DFT results

Within PBEsol, Ti4CrN5 (R-3m) is found to have a magnetic moment per atom of 0.2 μB/atom.

Within PET-OMat-S (machine-learned potential), double perovskite Ba2MnMoO6 is found to have an aggregate compressional wave velocity VP of 5.696 km/s, a vt (polycrystal) of 3.150 km/s and a Debye temperature ΘD from the average sound velocity of 431.1 K.

Within r²SCAN, MnFe2PtPd2 (C2/m) (with the lattice vectors of MnFe2PtNi2) is found to have a calculated electronic band gap of 0.0 eV.

Within HSE06, Cu2HgPbSeTe3 (Cm) is found to have a calculated electronic band gap of 0.0 eV.

C2H7N3O2 (P-1) (1 GPa) was studied in rVV10 (remark: without LO-TO splitting), where its highest optical phonon frequency at Γ equals 3174 cm^-1.

Within HSE06, Hf2Zr2CrN5 (Immm) (AFM, alternating (001) planes) is found to have a magnetic moment per atom of 0.0 μB/atom.

Within PBEsol, Sc4Rh8Zn2CdGa (I4/mmm) is found to have a cell volume per atom of 15 Å3/atom.

ordered LaSb0.8As0.2 (Immm) was studied in SevenNet-0 (machine-learned potential), where its E_form equals -1.3 eV per atom.